ZrTiS<sub>2</sub>(110) in P4mm, No. 99, film thickness 9.8 Å | DFT (LDA) | density of states within about 0.2 eV of the Fermi level 0.750 states/eV per atom
Fe<sub>2</sub>PtPd in Pmmm, No. 47 | DFT (LDA) | density of states within about 0.2 eV of the Fermi level 0.659 states/eV per atom | mean Fermi velocity 4.346 10⁵ m/s | spin polarisation near the Fermi level -47.17 % | largest spin moment on one atom 2.883 μB
NiCu<sub>6</sub>, (001)-oriented film, parent-cubic {311} orientation, with a thickness of about 8 Å | DFT (LDA) | density of states within about 0.2 eV of the Fermi level 0.421 states/eV per atom
rutile-type chromium dioxide(100), film thickness 6.6 Å | DFT (PBEsol) | density of states within about 0.2 eV of the Fermi level 0.411 states/eV per atom | spin polarisation near the Fermi level 99.79 % | largest spin moment on one atom 2.236 μB
TiCrSi<sub>2</sub> in Imm2, No. 44 | DFT (PBE) | density of states within about 0.2 eV of the Fermi level 0.528 states/eV per atom | mean Fermi velocity 3.321 10⁵ m/s
Ga<sub>2</sub>NP in P3m1, No. 156 | vdW-DF2 | density of states within about 0.2 eV of the Fermi level 0.085 states/eV per atom
ZrTiN<sub>2</sub>(11-20) in R-3m, No. 166, film thickness 6.2 Å | DFT (r2SCAN) (remark: doubtful) | density of states within about 0.2 eV of the Fermi level 0.538 states/eV per atom
CoNiSi<sub>4</sub>(11-20) in R-3m, No. 166, film thickness 7.6 Å | DFT (PBEsol) (remark: doubtful) | density of states within about 0.2 eV of the Fermi level 0.406 states/eV per atom
CoAgIr(100) in Imm2, No. 44, film thickness 5.4 Å | DFT (PBE) | density of states within about 0.2 eV of the Fermi level 1.125 states/eV per atom | largest spin moment on one atom 2.102 μB
TiMoSi2 in Pmn21, (100) surface, 7.9 Å film | DFT (LDA) | density of states within about 0.2 eV of the Fermi level 0.751 states/eV per atom
NiCuAl2 in P4/mmm | DFT (PBE) | density of states within about 0.2 eV of the Fermi level 0.229 states/eV per atom
PtTe<sub>2</sub> (platinum ditelluride), (10-10)-oriented film, ≈14 Å thick, Te → S substitution at the outermost Te sites | DFT (PBEsol) (remark: doubtful) | density of states within about 0.2 eV of the Fermi level 0.500 states/eV per atom